First-principles data

beta-ZrNCl | LDA | hole effective mass (harmonic mean over directions): 0.895 m_0